Simulation summary

PBEsol predicts that NiCuTe (space group F-43m) (-1% biaxial strain in the (001) plane) has a wavenumber of the lowest-lying optical phonon at the Brillouin zone centre (negative if imaginary) of 121.7 1/cm. rVV10 predicts that nitrogen (space group P6_3/mmc) (at 1.5 GPa) has a wavenumber of the lowest-lying optical phonon at the Brillouin zone centre (negative if imaginary) of -76.73 1/cm. PBEsol gives TiAl2 (space group P6/mmm) a wavenumber of the lowest-lying optical phonon at the Brillouin zone centre (negative if imaginary) of 96.67 1/cm. PBEsol predicts that Zr2Ni2Sn (space group Cmmm) (+1.5% biaxial strain in the (010) plane, other dimensions held) has a wavenumber of the lowest-lying optical phonon at the Brillouin zone centre (negative if imaginary) of 85.37 1/cm. MACE-MPA-0 (machine-learned potential) predicts that InGa6N4Sb3 (space group Cm) has a wavenumber of the lowest-lying optical phonon at the Brillouin zone centre (negative if imaginary) of 38.53 1/cm. HSE06 predicts that HfNbCu (space group P4/nmm) has a wavenumber of the lowest-lying optical phonon at the Brillouin zone centre (negative if imaginary) of 59.08 1/cm. PBEsol gives Al6BAs7 (space group R3m) a wavenumber of the lowest-lying optical phonon at the Brillouin zone centre (negative if imaginary) of 39.20 1/cm. PET-OMat-S (machine-learned potential) gives Nb2CrMn (space group Fm-3m) (-1% uniaxial strain along [001]) a wavenumber of the lowest-lying optical phonon at the Brillouin zone centre (negative if imaginary) of 226.7 1/cm.